Calculated properties

MnGeCl₄ in #12, free-standing 2D crystal, 2 layers | PBEsol+SOC | magnetic moment: 0.83 Bohr magnetons per atom